First-principles data

r2SCAN meta-GGA predicts that orthorhombic Ca2ReH7 (space group Imm2) has a frequency of the highest optical mode at q = 0 neglecting LO–TO splitting of 2137 cm-1, a min. optical phonon freq. of 85 cm-1 and a ν(H) for oscillation in unison with its own images of 1229 cm-1.

r2SCAN meta-GGA predicts that rhombohedral AlSn2TaO6 (space group R3) (temperature: 300, carriers: holes, doping: 19) has an AMSET hole mobility along the second-best axis at room temperature of 43 cm²/(V s), a relative contribution of polar optical phonons to hole scattering in the pure crystal at room temperature of 92 %, an inverse hole lifetime due to polar phonons in the impurity-free crystal at room temperature of 47.5 per ps, a hole mobility at p = 10¹⁹ cm⁻³ and 300 K (AMSET) of 48 cm²/(V s), an AMSET electrical conductivity at room temperature for a hole concentration of 10¹⁹ cm⁻³ of 77 S/cm and a valence-band deformation potential of 1.4 eV.

r2SCAN meta-GGA gives cubic CsF3 (space group Pa-3) a calculated Kane energy parameter of the lowest vertical band-to-band transition of 0.00 eV.

r2SCAN meta-GGA predicts that cubic Cs2TlIrF6 (space group Fm-3m) has a ΔH_f of -2.3 eV per atom.

r²SCAN+D3 gives cubic Ba2OsH6 (space group Fm-3m) a volume per atom of 14 A^3/atom.

r2SCAN meta-GGA predicts that cubic WRe2Al (space group Fm-3m) has a net spin moment of 0.0 μ_B/atom.

r²SCAN+rVV10 predicts that Ac2CdSe4 (space group Fd-3m) has a theoretical density of 6.07 g cm⁻³, an energy above the lowest-energy combination of other phases of 167 meV per atom and an atomization energy per atom of 4.57 eV per atom.

GGA-PBEsol gives hexagonal CaZnGa (space group P6_3/mmc) a net spin moment of 0.0 μ_B/atom.

GGA-PBEsol predicts that LiCuSn (space group F-43m) has a theoretical density of 5.82 g cm⁻³ and a N(E_F) of 0.42 per eV per atom.

the Bethe-Salpeter equation (on r²SCAN's bands, from G0W0's gap) gives Ba2P2TeO9 (space group P-1) a calculated energy of the lowest optically active exciton (with E_g from G0W0) of 5.44 eV.

r2SCAN meta-GGA gives tetragonal Ti3Mo2 (space group I4/mmm) a ΔH_f of 0.0 eV per atom.

r2SCAN meta-GGA gives Li2MgH4 (space group Pbam) a volume per atom of 9 A^3/atom.

r2SCAN meta-GGA gives trigonal BaZnTh2N4 (space group P-3m1) an optical dielectric constant of 6.93.

r2SCAN meta-GGA predicts that cubic PbHfF6 (space group Fm-3m) has a volume per atom of 22 A^3/atom.

r²SCAN+rVV10 gives rhombohedral Li3AlF6 (space group R-3c) (remark: without LO-TO splitting) a highest Γ-point phonon frequency of 636 cm-1.

r2SCAN meta-GGA predicts that Na3F5 (space group P-3m1) has a theoretical density of 2.58 g cm⁻³, an energy above the lowest-energy combination of other phases of 35 meV per atom and an atomization energy per atom of 3.14 eV per atom.

the Bethe-Salpeter equation (on r²SCAN's bands) predicts that K2NiF6 (space group Fm-3m) has a BSE binding energy of the lowest singlet exciton of 4.497 eV, an energy offset ΔE of the lowest optically bright exciton from the lowest singlet state of 2694 meV, a first bright exciton's total oscillator strength of 0.95 per nm³ and an E(S_1) − E(T_1) of 639.3 meV.

r2SCAN meta-GGA gives cubic Th3InN (space group Pm-3m) a theoretical density of 10.92 g cm⁻³, an energy above the lowest-energy combination of other phases of 22 meV per atom, an atomization energy per atom of 5.84 eV per atom and a N(E_F) of 0.87 per eV per atom.

r²SCAN+rVV10 predicts that monoclinic NbSe2I2 (space group C2/m) has a calculated Kane energy parameter of the lowest vertical band-to-band transition of 0.00 eV and a calculated optical absorption edge minus bandgap of 0.19 eV.

r²SCAN+rVV10 gives Zn2SbP2I (space group C2/c) a theoretical density of 5.20 g cm⁻³, an energy above the lowest-energy combination of other phases of 54 meV per atom and an atomization energy per atom of 2.74 eV per atom.

r²SCAN with the coupling to phonons predicts that tetragonal La2HgH2 (space group I4/mmm) has a γ (r2SCAN) of 8.69 mJ/(mol K²).

r²SCAN+rVV10 predicts that Zn2AlTeCl5 (space group P1) has a net spin moment of 0.0 μ_B/atom.

r²SCAN+rVV10 predicts that WTe2I (space group Pmmn) has a net spin moment of 0.0 μ_B/atom.

r2SCAN meta-GGA predicts that trigonal Li3TlBi2 (space group P-3m1) has a volume per atom of 23 A^3/atom.

HSE06 hybrid DFT predicts that tetragonal YNbO4 (space group I4_1/amd) has a ΔH_f of -3.2 eV per atom.

r2SCAN meta-GGA gives trigonal Li3IrPd2 (space group P-3m1) a volume per atom of 14 A^3/atom.

r2SCAN meta-GGA gives trigonal CdSb2O6 (space group P-31m) a volume per atom of 13 A^3/atom.

Boltzmann equation in r²SCAN predicts that monoclinic FeAsTe (space group P2_1/c) (temperature: 300) has an average κ_L (r2SCAN, 300 K) of 17.5 W/mK, a lowest directional κ_L at room temperature (r2SCAN, phonon BTE) of 15.12 W/mK, a highest-to-lowest directional ratio of lattice thermal conductivity κ_l at room temperature obtained by solving the BTE with r2SCAN force constants of 1.28, an average frequency-normalised phonon linewidth at room temperature (Boltzmann transport, r2SCAN) of 0.3 % and an off-diagonal fraction κ_OD/κ_L at room temperature (BTE, r2SCAN) of 1 %.

r²SCAN+rVV10 predicts that orthorhombic Zr2TiBeN (space group Cmcm) has a ΔH_f of -0.9 eV per atom.

r2SCAN meta-GGA gives Zr3B4C (space group P63/mmc) a net spin moment of 0.0 μ_B/atom.

GGA-PBEsol gives KNaSn (space group P63/mmc) (wavelength: 1064, thickness: 10) a minimum plasma energy over polarizations of 2.15 eV, a reflectance R at λ = 1064 nm of 50 %, a −ε_1/ε_2 at 1064 nm of 1.65, a lightness in CIE L*a*b* colour space of 85, a CIELAB a* of -6 and a b* color value (+ yellow, − blue) of 8.

r2SCAN meta-GGA gives monoclinic Rb4Ta3SbO12 (space group Pm) a static ε_r of 62.